free pair of neutral lithium and strontium atoms, lowest state found, E(AB) − E(A) − E(B) by scalar-relativistic CCSD(T) (remark: not checked against measurements) → interaction energy (2 Å apart) 2.509 eV, interaction energy (2.2 Å apart) 1.728 eV, interaction energy (2.4 Å apart) 1.151 eV, interaction energy (2.6 Å apart) 0.580 eV, interaction energy (2.8 Å apart) 0.197 eV, interaction energy (3 Å apart) -0.040 eV
a-Ga-Zn-O (Ga:Zn = 1:1) containing an H_i defect, electron chemical potential at the CBM, ½H$_2$ as the reservoir by DFT (r2SCAN) (remark: a learned potential made the glass; the activation energy is too high, to judge by measurements) → standard deviation over samples of the lowest formation energy plus long-range migration barrier (charge +1) 0.05 eV
amorphous HfO$_2$ film surface with an areal OH density of 6.7/nm², tetrakis(dimethylamido)hafnium adsorbed on a full inhibitor layer of butylamine (bound by BuNH2 + OH* → C4H10N* + H2O; 4.2 per nm²), 1.19 nm² surface unit cell by optB88-vdW//r2SCAN+rVV10 (remark: not checked against measurements; one patch of a glass that a learned potential made) → molecular adsorption energy (negative if bound) -1.02 eV
copper (Cu) (No. 225), suspended (110)-oriented film, 4.05 nm in thickness,, 32 ML thick by DFT (r2SCAN) → density of states at the Fermi level 0.279 states/(eV atom)
IrH(PF$_3$)$_3$* ⟶ Ir(PF$_3$)$_3$* + H* at the Si-terminated (011) facet of IrSi (lattice constants b < a < c) by optB88-vdW//rev-vdW-DF2 (remark: the same calculation in rev-vdW-DF2 missed its lab check) → activation barrier from the adsorbed reactant 0.02 eV
surface reaction CH$_2$NH$_2$_ads → CH$_2$_ads + NH$_2$_ads over Ru(0001) by optB88-vdW//rev-vdW-DF2 (remark: not checked against measurements) → reaction energy (each species adsorbed separately) -0.37 eV
amorphous In-Ga oxide (In:Ga = 1:1), Ga atom (bonded to 4 O; 2.80 Å from the defect) at an O vacancy holding one H (charge +1; as H on metal; the missing O was bonded to 1 In and 2 Ga; nearest metals Ga at 1.7 Å, In at 2.2 Å, Ga at 2.8 Å, In at 3.4 Å and Ga at 3.6 Å) by DFT (r2SCAN) (remark: not checked against measurements; a learned potential made the glass; includes a lasting rearrangement of the glass; without the cell's charged background, about 0.2 eV higher per unit of positive charge; with the core hole its sign may differ) → initial-state Ga 1s binding-energy shift (relative to its element's mean in the defect-free film) 0.33 eV, initial-state Ga 1s binding-energy shift (relative to the same atom without the defect) 0.09 eV
bare Rh(111) surface, surface Rh atom (bonded to 9 Rh, and to Si of the adsorbate; 0.1 Å above the adsorbate-free surface's top heavy atom) beside reacted SiMe2Cl2 (split into C2H6ClSi (on Rh) and Cl (on Rh)), adsorbed at a surface density of 1.01 × 10¹⁴ per cm² by PBEsol ΔSCF on r2SCAN+rVV10 geometries (remark: its lab check passed, but had no case like this; other products may be lower) → core-level Rh 3d5/2 binding energy (from the Fermi level, calibrated to one measured line) 307.02 eV, core-level Rh 3d5/2 binding-energy shift (relative to the substrate's own line) -0.20 eV
amorphous mixed oxide of indium, gallium and zinc in the atomic proportions 1:2:1, O atom (bonded to 2 Ga and 1 Zn at 1.82 to 1.97 Å), non-defective cell, melt-quench realization 4 by HSE06 on r2SCAN geometries (remark: such values missed their lab check; a learned potential made the glass) → quadrupole coupling C_Q of ¹⁷O 5.44 MHz
O-vacancy defect in a-In-Ga-Zn-O of metal composition In:Ga:Zn = 1:3:6 (atomic) by HISS (remark: a learned potential made the glass; not checked against measurements) → standard deviation over sites of the lowest single-hop barrier (charge +2, the vacancy moves) 0.36 eV
amorphous SiO$_2$ film surface with an areal OH density of 4.1/nm², W(CO)6 adsorbed on a full inhibitor layer of (dimethylamino)trimethylsilane (bound by SiMe3(NMe2) + H* → SiC3H9* + C2H7N; 2.8 per nm²), 1.45 nm² surface unit cell by transition-state theory on optB88-vdW//r2SCAN+rVV10 (remark: not checked against measurements; one patch of a glass that a learned potential made; the slab has a lower form; with estimated vibrations) → Arrhenius activation energy of molecular desorption (250 °C) 0.62 eV, log10 of the rate constant of molecular desorption in s⁻¹ (150 °C) 9.1, log10 of the rate constant of molecular desorption in s⁻¹ (250 °C) 10.5, log10 of the rate constant of molecular desorption in s⁻¹ (350 °C) 11.5
pristine W(110), bis(cyclopentadienyl)dimethylhafnium adsorbed on a full inhibitor layer of acetic acid (bound by AcOH → C2H3O2* + ½ H2; 7.4 per nm²), at a gas pressure of 10 Pa, in a 1.48 nm² simulation cell by transition-state theory on optB88-vdW//r2SCAN+rVV10 (remark: not checked against measurements; with estimated vibrations) → log10 of the equilibrium fractional coverage by the intact molecule, ignoring reactions (250 °C) -8.7
second transition state in the aqueous cleavage of the Si-H bond of Si(GeH3)2F-H (a cluster model of SiGe) by F⁻, 3 further explicit waters, etchant at 1 mol/L, associative path; at this point: Si-H breaks and H transfer by ωB97M-V/SMD//B3LYP-D4 → Si-H Wiberg bond order (bond to the leaving group) 0.17, intrinsic atomic orbital charge on the central Si 1.15 e, intrinsic atomic orbital charge on the leaving H -0.26 e
perovskite BaTiO$_3$ with 1 Ti replaced by Zr in a supercell of 8 formula units, R3m, stress-free, axes a$_{pc}$ ≤ b$_{pc}$ ≤ c$_{pc}$ by DFT (PBEsol) (remark: not checked against measurements; the cell is polar, so this may be a frozen ferroelectric's response; includes local shifts around the defects) → ionic polarization from formal charges 21.5 μC/cm²
the aqueous oxidation of the Si-Si bond of Si(OH)3-SiH2BH3⁻ (a cluster model of boron-doped silicon) by peracetic acid, 3 further explicit waters, etchant at 1 mol/L, one-step oxidation by r2SCAN-D4/SMD//B3LYP-D4 (remark: this method missed its lab check; the change with temperature is unreliable) → log10 of the Eyring rate per bond in s⁻¹ (80 °C, 1 mol/L of etchant) 4.9
reaction Rh(CO)(PH$_3$)(g) + e⁻ → Rh(PH$_3$)⁺(g) + CO(g) + 2e⁻ by PBE0-D3(BJ)//ωB97X-D3(BJ) (remark: not checked against measurements) → thermochemical threshold energy at 0 K 8.64 eV
nickel monosilicide (NiSi) (No. 62), vacancies created by randomly removing Ni atoms, 3.1 defects per 100 lattice sites, i.e. 6% of the Ni sublattice by DFT (PBEsol) → shortest distance from Ni to the nearest Ni 2.57 Å, shortest distance from Ni to the nearest Si 2.21 Å, shortest distance from Si to the nearest Si 2.48 Å
reaction Ir(acac)3(g) + 6 HCHO(g) → Ir(s) + 9/2 C2H4(g) + 12 CO(g) + 15/2 H2(g), acac: acetylacetonate by ωB97M-V with measured sublimation enthalpies (remark: this method missed its lab check) → reaction enthalpy at 298 K 7.10 eV
Cu2O(100) with 5.6 bridging OH per nm² (a model of copper's native oxide), reaction Ta(NMe2)5 → Ta(NMe2)4* + NMe2* (with further changes of bonds; Ta(NMe2)5 = pentakis(dimethylamido)tantalum), 1.43 nm² cell by r2SCAN+rVV10 (remark: not checked against measurements; other bonds change too) → reaction energy (from the separated reactants to the adsorbed products, with the surface annealed) -2.03 eV
gallium mononitride (GaN) (No. 186), magnesium on the gallium site at the (10-10) inversion domain boundary (IDB*), charge state -1 by DFT (r2SCAN) → Bader charge of Mg (on the site nearest the fault plane) 1.70 e, distance from Mg to its nearest atom (on the site nearest the fault plane) 2.013 Å, Bader charge of Mg (far from the fault) 1.70 e, distance from Mg to its nearest atom (far from the fault) 2.031 Å
single W-for-Al substitution in the surface plane of Al$_3$Sc(111) with mixed Al/Sc termination by r2SCAN+rVV10 on rescaled rev-vdW-DF2 geometries (remark: the same calculation in rev-vdW-DF2 missed its lab check on pure metals) → substitution energy (W taken from solid W, Al returned to solid Al) 2.44 eV, segregation energy (from the like site 4.9 Å deep, negative if this site is favored) 0.86 eV
a stack of amorphous Al2O3 between TaN(001) electrodes with 4.8 more O per nm², interface 2 by DFT (r2SCAN) (remark: one small model of the interface; the same calculation in HSE06 failed its lab check on electron barriers) → hole barrier from the Fermi level to the oxide's VBM 2.60 eV
amorphous oxide of In and Zn in the atomic ratio 1:3, Zn atom (bonded to 3 O; to 4 O without the defect; 2.39 Å from the defect) at an O vacancy holding one H (charge +1; as H on metal; the missing O was bonded to 4 Zn; nearest metals Zn at 1.7 Å, Zn at 2.0 Å, Zn at 2.4 Å, Zn at 2.6 Å and Zn at 3.4 Å) by LAK on r2SCAN geometries (remark: such values missed their lab check; a learned potential made the glass; includes a lasting rearrangement of the glass) → quadrupole coupling C_Q of ⁶⁷Zn 51.0 MHz
hafnium(IV) silicate (HfSiO$_4$) (No. 141), missing O atom, minimum-energy configuration at every charge state by DD-r2SCAN (remark: not checked against measurements) → relaxation volume (charge +2, Fermi level at the valence band top) 2.0 Å³, relaxation volume (charge +2, Fermi level at the conduction band bottom) 9.8 Å³, slope of the formation energy with tensile biaxial strain in the (001) plane (charge +2, Fermi level at the valence band top) -50 meV/%, slope of the formation energy with tensile strain under uniaxial stress along [100] (charge +2, Fermi level at the valence band top, minimum over orientations) -114 meV/%, slope of the formation energy with tensile strain under uniaxial stress along [100] (charge +2, Fermi level at the valence band top, maximum over orientations) 66 meV/%
amorphous mixed oxide of indium, gallium and zinc in the atomic proportions 5:1:6, metal with the most spin at an O vacancy holding one H (charge 0; with one electron trapped on metals) by HSE06 on r2SCAN geometries (remark: not checked against measurements; a learned potential made the glass; this method's Ga and In couplings were 30 to 70% too small in two measured radicals; the isotropic part lacks core polarization; such forms are almost never the stable ones; some sites may ionize in a larger cell; some sites aren't minima in HSE06) → isotropic ¹¹⁵In hyperfine coupling (mean over 4 sites where that is In) 3270 MHz, isotropic ¹¹⁵In hyperfine coupling (lowest of 4 sites where that is In) 1974 MHz, isotropic ¹¹⁵In hyperfine coupling (highest of 4 sites where that is In) 4842 MHz, scatter (1σ) of the isotropic ¹¹⁵In hyperfine coupling (over 4 sites where that is In) 1203 MHz
amorphous SiCN:H dielectric whose H atomic fraction is 39% (represented by Si$_{36}$N$_{22}$C$_{28}$H$_{54}$), reaction Si-CH3 + H2S → Si-SH + CH4 of one molecule with one Si-CH3 bond, one reaction site chosen for a low transition state (1.88 Å bond, attacked Si with 1 N and 3 C nearest neighbors, leaving C with 3 H and 1 Si at 106°, 112° and 116° to the bond), evaluated in the pre-reaction complex by r2SCAN+rVV10 (remark: the glass is a bond-switching model) → distance from the attacked Si to the leaving C 1.88 Å, distance from the attacked Si to the molecule's S 5.58 Å, distance from the molecule's S to the transferred H 1.34 Å, distance from the leaving C to the transferred H 3.00 Å
amorphous mixed oxide of indium, gallium and zinc in the atomic proportions 1:1:4, O atom (neighbours Ga at 1.92 Å (which has 4 O), Ga at 1.98 Å (4 O), Zn at 2.06 Å (4 O), Zn at 2.09 Å (4 O); 1.46 Å from the defect) at an O vacancy (charge +2; the missing O was bonded to 1 In, 1 Ga and 2 Zn; nearest metals Zn at 1.7 Å, Zn at 2.1 Å, Ga at 2.3 Å, In at 2.7 Å and Zn at 3.1 Å), 1 eV broadening applied, energy calibrant: measured ZnO peak by r2SCAN with half a core hole (remark: such values missed their lab check; a learned potential made the glass) → onset of the O K-edge absorption (where the cross-section reaches 0.25 Mb) 533.08 eV, centroid of the O K-edge absorption (over 528 to 548 eV) 538.59 eV, peak energy of the O K-edge absorption (the only peak) 536.2 eV
gaseous Si(NC4H8), name: (pyrrolidino)silicon by ωB97X-D3(BJ) → Si-N distance 1.699 Å
perovskite CaTiO$_3$ with 3 Ti replaced by Sn in a supercell of 8 formula units, one quasirandom arrangement, vanishing stress tensor, sp. gr. P1, pseudocubic directions labeled so that a ≤ b ≤ c by r2SCAN+rVV10 (remark: not checked against measurements; the cell is polar, so this may be a frozen ferroelectric's response; includes local shifts around the defects) → ionic polarization from formal charges 4.8 μC/cm²
gaseous Al(EtCp)Me, name: (ethylcyclopentadienyl)(methyl)aluminium by ωB97M-V//ωB97X-D3(BJ) → Al 3s share of the extra electron's orbital in the rearranged anion 44 %, Al 3p share of the extra electron's orbital in the rearranged anion 29 %, C 2p share of the extra electron's orbital in the rearranged anion 16 %, share of the extra electron's orbital in the rearranged anion that lies outside the free atoms' occupied shells 5 %, root-mean-square radius of the extra electron's orbital in the rearranged anion 2.1 Å
cubic SrTiO3 (Pm-3m), Ge on Sr's site, with the pure elements as reservoirs by hybrid DFT (HSE06) (remark: not checked against measurements) → formation energy with Fermi level in mid gap 4.23 eV, most stable charge with Fermi level in mid gap 2 e, formation energy with Fermi level at valence band top (charge +2) 0.90 eV, formation energy with Fermi level at valence band top (charge 0) 5.16 eV
non-crystalline InGaZnO$_4$, Zn atom (with a share of the trapped electrons; neighbours O at 1.89, 1.98 and 2.00 Å; nearest metal In at 2.68 Å; 2.27 Å from the defect) at an O vacancy holding one H (charge -1; as H on metal; the missing O was bonded to 1 In, 1 Ga and 2 Zn; nearest metals Ga at 2.0 Å, In at 2.1 Å, Zn at 2.3 Å, Zn at 2.4 Å and In at 3.6 Å) by DFT (r2SCAN) (remark: a learned potential made the glass; it may ionize in a larger cell; metals trap two of the electrons, and in HSE06 such forms are almost never as stable as charge +1) → gain of s electrons in the atom's sphere (relative to the same atom without the defect) 0.06